First-principles data

IrNa4O4 (space group C2/m, no. 12) by r²SCAN -> V/N 14.1 A^3/atom
C3Ta2Ti (space group Immm, no. 71) by GGA-PBEsol -> V/N 10.6 A^3/atom